Calculated properties

* FeSi-type RuGe, -3% strain along [001], no Poisson relaxation: DFT (r2SCAN) mean distance to the nearest neighbour 2.436 Å, shortest distance from Ge to its first shell of neighbours 2.436 Å, longest distance from Ge to its first shell of neighbours 3.021 Å
* In₂GaPSb₂ [P4̄m2], lattice fixed to that of In₂GaAsSb₂: DFT (r2SCAN) mean distance to the nearest neighbour 2.674 Å, mean distance from the P site to its 4 nearest neighbours 2.637 Å
* TaW₂ [Cmcm], lattice fixed to that of TaNb₂: DFT (r2SCAN) mean distance to the nearest neighbour 2.801 Å, mean distance from the W site to its 8 nearest neighbours 2.851 Å
* BaSrCuAs₂ [Cmc2₁], [001], [010] shear strain component = +4.5%: DFT (PBEsol) mean distance to the nearest neighbour 2.733 Å, shortest distance from Ba to its first shell of neighbours 3.092 Å, longest distance from Ba to its first shell of neighbours 3.941 Å
* InGa₂P₂Sb [Cm], lattice fixed to that of InGa₂As₂Sb: DFT (r2SCAN) mean distance to the nearest neighbour 2.517 Å, mean distance from the P site to its 4 nearest neighbours 2.539 Å
* ordered Cd₀.₇₅Hg₀.₂₅Te [R3m], +2.25% strain along [11̄00], no Poisson relaxation: hybrid DFT (HSE06) mean distance to the nearest neighbour 2.859 Å, shortest distance from Te to its first shell of neighbours 2.858 Å, longest distance from Te to its first shell of neighbours 2.874 Å
* Rb2PdCuF6 [Fm-3m], on the lattice of Rb2PdAgF6: DFT (r2SCAN) mean distance to the nearest neighbour 2.312 Å, mean distance from the Cu site to its 6 nearest neighbours 2.109 Å
* HfO2 [C2/m], on the lattice of TiO2: DFT (r2SCAN) mean distance to the nearest neighbour 1.899 Å, mean distance from the Hf site to its first shell of neighbours 1.972 Å
* HfNiBi [F-43m], +3% biaxial strain in the (110) plane, other dimensions held: DFT (r2SCAN) mean distance to the nearest neighbour 2.722 Å, shortest distance from Ni to its first shell of neighbours 2.722 Å, longest distance from Ni to its first shell of neighbours 2.768 Å
* ceria (CeO2) [Fm-3m], +1.5% uniaxial strain along [001], other dimensions held: DFT (r2SCAN) mean distance to the nearest neighbour 2.365 Å, shortest distance from Ce to its first shell of neighbours 2.365 Å, longest distance from Ce to its first shell of neighbours 2.365 Å
* ordered BaPdTe₀.₇₅Se₀.₂₅ [Imm2], +3% (010) biaxial strain, out-of-plane dimension fixed: DFT (r2SCAN) mean distance to the nearest neighbour 3.013 Å, shortest distance from Te to its first shell of neighbours 2.783 Å, longest distance from Te to its first shell of neighbours 2.804 Å
* Sc₂ZnGeO₆ [R3], [112̄0], [11̄00] shear strain component = +3.6%: DFT (r2SCAN) mean distance to the nearest neighbour 1.944 Å, shortest distance from Sc to its first shell of neighbours 2.045 Å, longest distance from Sc to its first shell of neighbours 2.181 Å
* NaMoAl2F6 [Fm-3m], on the lattice of NaMoTl2F6: hybrid DFT (HSE06) mean distance to the nearest neighbour 2.285 Å, mean distance from the Al site to its 12 nearest neighbours 3.083 Å
* Ca₅B₃O₉F [Cm], +1.5% strain along [010], no Poisson relaxation: DFT (r2SCAN) mean distance to the nearest neighbour 1.691 Å, shortest distance from F to its first shell of neighbours 2.362 Å, longest distance from F to its first shell of neighbours 2.473 Å
* Au₂Pt [Immm], lattice fixed to that of Rh₂Pt: DFT (r2SCAN) mean distance to the nearest neighbour 2.711 Å, mean distance from the Au site to its 12 nearest neighbours 2.721 Å
* CrIr₃ [Pm3̄m], +1.5% (110) biaxial strain, out-of-plane dimension fixed: DFT (r2SCAN) mean distance to the nearest neighbour 2.691 Å, shortest distance from Cr to its first shell of neighbours 2.691 Å, longest distance from Cr to its first shell of neighbours 2.732 Å
* RbAgH₂Cl₄ [I222], lattice fixed to that of RbAgH₂Br₄: DFT (r2SCAN) mean distance to the nearest neighbour 1.949 Å, mean distance from the Cl site to its first shell of neighbours 1.569 Å
* Sc₂HfCu [P4/mmm], +1% strain along [001], no Poisson relaxation: DFT (r2SCAN) mean distance to the nearest neighbour 2.909 Å, shortest distance from Sc to its first shell of neighbours 2.824 Å, longest distance from Sc to its first shell of neighbours 3.446 Å
* Ba3In2O6 [I4/mmm], +1.5% shear strain between [110] and [001]: hybrid DFT (HSE06) mean distance to the nearest neighbour 2.245 Å, shortest distance from Ba to its first shell of neighbours 2.557 Å, longest distance from Ba to its first shell of neighbours 2.786 Å
* ordered AlP₀.₈Sb₀.₂ [Cm], lattice fixed to that of Ga₅P₄Sb: hybrid DFT (HSE06) mean distance to the nearest neighbour 2.391 Å, mean distance from the Al site to its 4 nearest neighbours 2.426 Å
* TiAu2Al [Fm-3m], on the lattice of TiAu2In: DFT (PBEsol) mean distance to the nearest neighbour 2.841 Å, mean distance from the Al site to its 8 nearest neighbours 2.841 Å
* Na2ThAs2 [P-3m1], on the lattice of Na2ThP2: DFT (r2SCAN) mean distance to the nearest neighbour 2.860 Å, mean distance from the As site to its 7 nearest neighbours 2.915 Å
* CuSn₂ [Pnnm], lattice fixed to that of AuSn₂: DFT (r2SCAN) mean distance to the nearest neighbour 2.722 Å, mean distance from the Cu site to its 6 nearest neighbours 2.732 Å
* alpha-cristobalite silicon dioxide, +1% (001) biaxial strain, out-of-plane dimension fixed: hybrid DFT (HSE06) mean distance to the nearest neighbour 1.608 Å, shortest distance from O to its first shell of neighbours 1.608 Å, longest distance from O to its first shell of neighbours 1.608 Å